Simulation summary

- CdIn6Eu2 (P-3m1): MACE-MPA-0 (machine-learned potential) volume per atom 27.6 Å³ per atom
- Mn3Nb5 (P4/mmm): SCAN+rVV10 ΔEf -0.01 eV/atom
- W5Nb (C2/m): r2SCAN meta-GGA Debye characteristic temperature from elastic data 372.4 K
- TiLa2SrO6 (R-3), cell parameters taken from SrLa2SnO6: LAK electron band mass 2.13 m₀